Calculated properties

| Formula | System | Functional | Deformation energy of the sheet [eV] |
|---|---|---|---|
| one Mn atom on free-standing pristine monolayer h-BN, at 2% biaxial tension | at the transition state for passing through | r2SCAN+rVV10 | 11.42 |
| isolated Sr atom on substrate-free 1H-MoTe2 single layer with a through-thickness Te divacancy, one Te atom missing from each face at the same lateral site | transition-state structure for through-plane migration across the sheet | r2SCAN+rVV10 | 1.98 |
| one Zn atom on suspended single-layer 1H-WSe2 with one O substituting for Se on the upper side | transition-state structure for through-plane migration across the sheet | r2SCAN+rVV10 | 5.37 |